DFT results

HISS gives Pd$_{2}$Te$_{3}$ in P$\bar{3}$m1, No. 164 a calculated bandgap of 0.00 eV.
hybrid DFT (HSE06) predicts that a zinc-on-gallium substitution in TiPt$_{2}$Ga in Pmmn, No. 59 (1 in 8) has a substitution energy of 0.10 eV.
DFT (LDA) predicts that an ultrathin sheet of AsS$_{2}$ has an electron affinity of 4.08 eV.
DFT (r2SCAN) gives Ru$_{4}$BeSn$_{7}$ in Imma, No. 74 (far pair) a shortest Be–Be distance of 4.419 Å.
DD-PBE0 predicts that a Sb_{Pt} center in tetragonal PtTl2Cl4Br2 in I4/mmm, No. 139 (substituted fraction x = 1/4) (remark: doubtful) has a calculated max. energy gap near E$_{F}$ of 1.299 eV and a calculated energy of the lowest unoccupied state relative to the highest occupied state of 1.299 eV.
hybrid DFT (HSE06) gives a BaCaSn(010) slab in Pnma, No. 62 (10.5 Å film) a mean distance to the closest neighbouring atom of 3.267 Å, a film thickness measured between the outermost atomic centers of 8.234 Å and a minimum nearest-neighbour distance of 3.088 Å.
DFT (r2SCAN) gives a bismuth-on-zirconium substitution in Sr$_{2}$ZrPbO$_{6}$ in P2$_{1}$/c, No. 14 (1 in 4) a substitution energy of 8.48 eV.
DFT-PBEsol predicts that a neutral Fe vacancy (4-fold site) in TaV2Fe3 in P4/mmm (24-atom cell) (remark: doubtful) has a near-Fermi-level density of states (DOS, window half-width ≈ 0.4 eV) of 1.012 states/eV per atom.
r2SCAN+rVV10 gives a TlPbBr$_{3}$(110) slab in Cmcm, No. 63 (12.4 Å film) a VBM depth below vacuum of 6.50 eV.
PET-OMAD-S (machine-learned potential) gives the (110) surface of In2GaSb3 in C2/m (8.6 Å film) a specific surface energy of 0.50 J m⁻².
hybrid DFT (HSE06) gives neutral antisite manganese on the chlorine sublattice in HMnOCl in Cmc2$_{1}$, No. 36 (32-atom cell) a calculated max. energy gap near E$_{F}$ of 1.069 eV, a calculated energy of the lowest unoccupied state relative to the highest occupied state of 1.069 eV, a total spin magnetic moment of the cell of 4 μ_B and a maximum local spin moment of 4.468 μ_B.
DFT-PBEsol gives a silicon-on-arsenic substitution in SrIr$_{2}$As$_{2}$ in I4/mmm, No. 139 (1 in 10) a near-Fermi-level density of states (DOS, window half-width ≈ 0.4 eV) of 0.408 states/eV per atom.
SOGGA11 gives a neutral H interstitial in Pb8S5Se3 in P-1 (32-atom cell, from the pure elements) (remark: doubtful: it includes the strain energy of another functional's geometry) an energy of formation of 1.32 eV.
hybrid DFT (HSE06) predicts that a ZrCo$_{2}$Ni$_{4}$(101) slab in I4/mmm, No. 139 (7.3 Å film) (remark: doubtful) has a vacuum work function of 4.60 eV.
DFT-PBEsol predicts that a VCrIrSi(110) slab in F$\bar{4}$3m, No. 216 (8.2 Å film) has a specific surface energy of 2.53 J m⁻².
hybrid DFT (HSE06) predicts that Ra$_{2}$LaOsO$_{6}$ in Fm$\bar{3}$m, No. 225 (remark: not the ground state) has a net magnetic moment μ of 0.30 Bohr magnetons per atom.
rVV10 predicts that TaW$_{3}$S$_{4}$Se$_{4}$ in Imm2, No. 44 has a near-Fermi-level density of states (DOS, window half-width ≈ 0.4 eV) of 0.310 states/eV per atom.
DFT (r2SCAN) predicts that a Ga$_{2}$AlPAs$_{2}$(010) slab in Imm2, No. 44 (5.9 Å film) has a VBM depth below vacuum of 5.67 eV.
DFT (r2SCAN) gives a gallium-on-indium substitution in Ni$_{9}$InSb$_{2}$ in P4/mmm, No. 123 (1 in 4) a near-Fermi-level density of states (DOS, window half-width ≈ 0.4 eV) of 0.651 states/eV per atom.
DFT (r2SCAN) gives a MgAu$_{2}$Bi(110) slab in P4/mmm, No. 123 (9.7 Å film) a specific surface energy of 0.59 J m⁻².
DFT-PBEsol gives a neutral Si vacancy (3-fold site) in Si6C5Ge in C222 (48-atom cell, from the pure elements) (remark: doubtful: the cell isn't fully relaxed) an energy of formation of 1.10 eV.
MS1 gives the (100) surface of SrRuIrGa2 in I-4m2 (8.5 Å film) (remark: doubtful: it includes the strain energy of another functional's geometry) a specific surface energy of 1.51 J m⁻².
DFT (r2SCAN) gives a CrFe$_{3}$Ir$_{4}$(100) slab in I4/mmm, No. 139 (9.3 Å film) (remark: doubtful: the cells may be in different spin or electronic states, so their differences needn't come from the stated change) a net magnetic moment μ of 1.23 Bohr magnetons per atom.
DFT-PBEsol predicts that the (11-20) surface of Mg2HgZn2Se5 in R3m (8.3 Å film) has a specific surface energy of 0.36 J m⁻².